formula, space group, system, functional, remark, result
amorphous In-Ga-Zn oxide (In:Ga:Zn = 3:1:1), -, "In atom (neighbours O at 2.08, 2.12, 2.17, 2.17 and 2.18 Å; nearest metal In at 3.24 Å; 2.22 Å from the defect) at an O vacancy (charge +2; the missing O was bonded to 2 In and 1 Ga; nearest metals Ga at 1.9 Å, In at 2.2 Å, In at 2.2 Å, In at 3.4 Å and In at 3.8 Å)", LAK on r²SCAN geometries, "such values missed their lab check, which had only other elements; a learned potential made the glass; includes a lasting rearrangement of the glass", ¹¹⁵In quadrupolar coupling constant C_Q -115 MHz; EFG asymmetry parameter η 0.44
the gas-phase abstraction MoO2F2 + CH3 → MoO2F + CH3F, -, -, transition-state theory with Eckart tunneling on PW6B95-D3(BJ)//ωB97X-D3(BJ), not checked against measurements, log10(k∞/cm³ molecule⁻¹ s⁻¹) at 100 °C -24.8; log10(k∞/cm³ molecule⁻¹ s⁻¹) at 200 °C -22.2; log10(k∞/cm³ molecule⁻¹ s⁻¹) at 300 °C -20.6; log10(k∞/cm³ molecule⁻¹ s⁻¹) at 400 °C -19.4
gas-phase dissociation SiEt⁻ → Si + C2H5⁻, -, -, ωB97M-V//ωB97X-D3(BJ), not checked against measurements, fragmentation energy at 0 K 3.84 eV
"F-adsorbed Al(111) (θ = 14.5 F/nm², initially adsorbate-free surface)", -, A = 0.83 nm² per surface cell, RPBE//r²SCAN+rVV10, "a rebuilt layer, which a real surface needn't reach; r2SCAN+rVV10 missed its lab check on level shifts", electron work function 5.26 eV; change in surface work function compared with the surface before modification 1.24 eV
theta-Al2O3, C2/m, "Si on Al's site, in its lowest form at each charge", HSE, not checked against measurements, "ε(+1/-1) − E_VBM at ΔV/V = -1.5% (hydrostatic) 6.252 eV; ε(+1/-1) − E_VBM at ΔV/V = +1.5% (hydrostatic) 6.144 eV; ε(+1/-1) − E_VBM at -2% biaxial (001) strain 6.218 eV; ε(+1/-1) − E_VBM at +2% biaxial (001) strain 6.167 eV; defect level E(+1/-1) − Ev, uniaxially stressed along [100] to -1% strain 6.224 eV; defect level E(+1/-1) − Ev, uniaxially stressed along [100] to +1% strain 6.171 eV"
clean Si(001)-(2×1) surface, -, "band of the Si-Si stretch of SiH2 bonded to two Si (mixed with the motion of the slab's own bonds; Si-Si stretch of SiH2 bonded to Si; one mode per cell) at the reacting site after the step Si2H6(g) → Si2H5* + H* (at the two atoms of one dimer (bare Si and bare Si)), A_cell = 2.4 nm²", GGA-PBEsol, not checked against measurements; the product may have lower forms, out-of-plane IR intensity per cell 0.1 km/mol
AlB2-type vanadium diboride, -, -, RPBE, not checked against measurements, spin-summed Fermi surface area 41.9 Å⁻²; vF (Fermi-surface average) 5.21 ×10⁵ m/s; N(EF) 0.443 states/(eV atom)
SiO2 on Si0.75Ge0.25(110) strained to Si, -, "Si dangling bond (backed by three Si, a centre of the Pb family) with added H near the interface, 1.0 Å into the Si0.75Ge0.25 from interface 1", HSE, one site in one model, total spin magnetic moment (q = 0) 0.00 μB
CH3CHCH2 adsorbed on N/Ti-terminated TiN(100), -, -, detailed balance with unit sticking on optB88-vdW//rev-vdW-DF2, the same calculation in rev-vdW-DF2 missed its lab check on binding energies, log10 of the desorption rate constant in s⁻¹ at 200 °C 10.4; log10 of the desorption rate constant in s⁻¹ at 300 °C 11.4; log10 of the desorption rate constant in s⁻¹ at 400 °C 12.0
a free-standing (011) film of 8 cation layers cut from polar orthorhombic (Pca21) ZrO2, -, "polar axis c, with 2 × (F⁻ added on the positive face and O replaced by F on the negative face) per 38 Å² cell", one-shot HSE06 on r²SCAN+rVV10 orbitals and geometries, not checked against measurements; includes the effect of the field from its faces' net charge; it may have no barrier to the lower form; only metastable, "surface excess energy per unit area, averaged over the top and bottom surfaces and referenced to the crystal and free HF and H₂O at 0 K 0.600 J m⁻²; ΔE vs. bulk m-phase (P21/c) and free HF and H₂O at 0 K 239.6 meV per cation"
ruthenium (Ru), "P6₃/mmc, hexagonal", "decohesion at a (0001) layer of interstitial hydrogen atoms, H areal density 31.58 nm⁻², i.e. 2 per 2D primitive cell, uncharged cell, interlayer spacing 2.13 Å at the cut", r²SCAN+rVV10 on r²SCAN geometries, -, "change in relaxed ideal work of fracture per H atom (energy at the new surface minus that in the bulk, negative if embrittling) -0.97 eV; relative change in relaxed W_sep vs. the pure crystal -76.1 %"
free pair of neutral yttrium and rhenium atoms, -, "pair energy minus the sum of the isolated-atom energies, lowest state found", scalar-relativistic PBE0, not checked against measurements, pair interaction energy at an interatomic distance of 0.8 Å 604.4 eV; pair interaction energy at an interatomic distance of 0.9 Å 364.9 eV; pair interaction energy at an interatomic distance of 1 Å 221.8 eV
fourth transition state in the aqueous cleavage of the Ge-O bond of GeCl2(OH)-OGeH3 (a cluster model of GeO2) by OH⁻, -, "3 further explicit waters, etchant at 1 mol/L, associative path; at this point: Ge-O breaks", ωB97M-V/SMD//B3LYP-D4, -, Wiberg bond index of the Ge–O bond to the leaving group 0.08; partial charge on the central Ge from IAO population analysis 1.46 e; net atomic charge of the leaving O from IAO population analysis -0.86 e
KAu₄In₂, "I4/mcm, tetragonal", structure optimized with r2SCAN, LAK, -, areal ballistic conductance for transport normal to the (001) plane 0.580 ×10¹⁵ S/m²; areal ballistic conductance for transport normal to the (100) plane 0.294 ×10¹⁵ S/m²; areal ballistic conductance for transport normal to the (110) plane 0.286 ×10¹⁵ S/m²; areal ballistic conductance for transport normal to the (101) plane 0.477 ×10¹⁵ S/m²; areal ballistic conductance for transport normal to the (111) plane 0.428 ×10¹⁵ S/m²
Pca2_1 ZrO₂ with 12.5 cat.% La clustered on adjacent cation sites and compensating V_O on 3.12% of O sites, -, "σ = 0, Zr₂₈La₄O₆₂ simulation cell, monodomain, direction 1 = longest axis, direction 3 = +P defined from the fluorite structure", r²SCAN, not checked against measurements; the polar phase is strongly distorted, elastic constant C11 266 GPa; elastic constant C22 349 GPa; elastic constant C33 352 GPa; elastic constant C23 138 GPa; elastic constant C13 87 GPa; elastic constant C12 130 GPa
B1-phase GaN with Mg occupying 33.3% and Nb occupying 16.7% of cation sites, -, "zero external stress, random alloy modelled by one Ga₂₄Mg₁₆Nb₈N₄₈ SQS", r²SCAN, the same calculation in r2SCAN+rVV10 missed its lab check, "energy difference from the wurtzite phase, E − E_wurtzite 277.3 meV per formula unit"